{"formula": "amorphous 3:1:2 indium-gallium-zinc oxide", "case": "O atom (of a hydroxyl; neighbours In at 2.14 Å (which has 6 O), In at 2.31 Å (6 O), In at 2.46 Å (6 O); H at 0.977 Å; 0.98 Å from the defect) at interstitial H (charge +1; as a hydroxyl; nearest metals In at 2.6 Å, In at 2.7 Å, In at 2.8 Å, Ga at 2.8 Å and In at 2.9 Å), smeared by 1 eV, energy axis anchored to the peak position measured for ZnO", "xc": "r2SCAN with a full core hole", "remark": "not checked against measurements; a learned potential made the glass", "σ_peak (O K-edge absorption, 1st of 2 peaks) [Mb]": 1.49, "O K-edge XANES peak height (absolute cross section, 2nd of 2 peaks) [Mb]": 0.94}
{"formula": "WSe2 (2H polytype, P63/mmc) containing 6.7×10²⁰ Fe atoms per cm³ on 4.17% of its W lattice sites", "case": "bulk layered compound, periodically repeated neutral dopant, undoped r2SCAN+rVV10 lattice parameters, site symmetry -6m2, scalar-relativistic", "xc": "LAK on r2SCAN+rVV10 geometries", "remark": "not checked against measurements; another form is close in energy, and other methods may prefer it", "ΔE on doping (lowest sublevel of the split CB edge, majority spin) [eV]": -0.612, "spectral weight (lowest level of the split CB edge, majority spin) [%]": 8, "energy change from undoped to doped crystal for the second-lowest majority-spin sublevel of the conduction band minimum [eV]": 0.065, "second-lowest split CB-edge level spectral weight, majority spin [%]": 67, "majority-spin doping-induced shift of the third-lowest split conduction band edge level [eV]": 0.302, "spectral weight of the third-lowest component of the split conduction band edge, spin majority [%]": 17}